First-principles data

1. β-ZrF$_4$(100) with one added ZrF$_4$ unit, ligand transfer F* + AlCl3 → Cl* + AlFCl2, which hands Cl to the added Zr atom (originally bonded to 6 F), A = 1.54 nm² per surface cell: ωB97M-V//r2SCAN+rVV10 (remark: not checked against measurements) adsorption energy of the reactant in the initial state, negative when bound -1.97 eV, net reaction energy including product desorption, relative to the separated reactants 0.09 eV, reaction energy from the separated reactants to the adsorbed products, before desorption -1.25 eV, ΔE$_{des}$ of the gaseous product 1.33 eV
2. HfZrO4 (Pc), S on O's site, on the O site with 1 Hf + 2 Zr neighbours at a mean 2.11 Å, net spin 0 μB at charge 0 and 1 μB at charge -1, in a metastable form at charge 0: r2SCAN (remark: the host also self-traps holes; such values missed their lab check) PL FWHM (0 K, hole capture, initial charge -1) 0.46 eV
3. amorphous In-Zn mixed oxide with a molar In-to-Zn ratio of 1:3, Zn atom (bonded to 4 O; 3.24 Å from the defect) (the lower in coupling of 2 such) at an O vacancy with one H 2.2 Å away (charge -1; as H on metal; the missing O was bonded to 1 In and 3 Zn; the metals nearest to the vacant site are Zn at 1.6 Å, In at 1.9 Å, Zn at 2.1 Å, Zn at 2.2 Å and Zn at 3.2 Å): HSE06 on r2SCAN geometries (remark: such values missed their lab check; a learned potential made the glass; the structure isn't a minimum in HSE06; it may ionize in a larger cell; metals trap two of the electrons, and in HSE06 such forms are almost never as stable as charge +1; the sign means little, as η is near 1) ⁶⁷Zn C_Q -27.5 MHz
4. thallium-doped 4H-SiC (P6_3mc) containing 1.3×10²¹ cm⁻³ of substitutional Tl_Si (2.78% of that sublattice), periodically repeated neutral dopants, h site coordinated by 4 C, r2SCAN lattice constants of the pristine host, site symmetry 3m, no SOC: r2SCAN (remark: not checked against measurements; another form is close in energy, and other methods may prefer it) shift upon doping of the lowest component of the split minority-spin CBM 0.057 eV, spectral weight (SW) of the lowest-energy minority-spin level arising from CBM splitting 72 %, doping-induced shift of the second-lowest level of the split conduction band edge (minority spin) 0.313 eV, spectral weight of the second-lowest CBM-derived level (minority spin) 23 %